{"compound": "monoclinic zirconia", "system": "F–Y defect pair (F_O–Y_Zr), charge -1, spin 1/2, on the O site with 3 Zr at a mean 2.09 Å, about C1 symmetry, nucleus: Zr with 6 O at 2.09 to 2.30 Å and 1 F at 2.18 Å, with the most spin", "method": "r2SCAN on HSE06 geometries", "remark": "not checked against measurements", "quadrupolar coupling constant of ⁹¹Zr [MHz]": -16.6}